RPBE predicts that an ultrathin sheet of FeAlP₂S₆ (remark: doubtful: it includes the strain energy of another functional's geometry) has a mixing enthalpy ΔH$_{mix}$ with respect to FePS$_{3}$ and AlPS$_{3}$ in the same 2D structure of -64.40 meV per atom.